Q: What does scalar-relativistic LDA give for a neutral O atom interacting with a neutral Zn atom in vacuum (lowest electronic state found, relative to the separate atoms) (remark: not checked against measurements)?
A: The V(r = 0.9 Å) is 48.19 eV, the V(r = 1 Å) is 26.97 eV, the V(r = 1.1 Å) is 13.89 eV, the V(r = 1.2 Å) is 6.015 eV, the V(r = 1.3 Å) is 1.444 eV and the V(r = 1.4 Å) is -1.060 eV.

Task: estimate the scalar-relativistic LDA result for a neutral He atom interacting with a neutral Ba atom in vacuum (lowest electronic state found, relative to the separate atoms) (remark: not checked against measurements).
Answer: V(r = 3.75 Å) 0.026 eV and V(r = 4 Å) 0.011 eV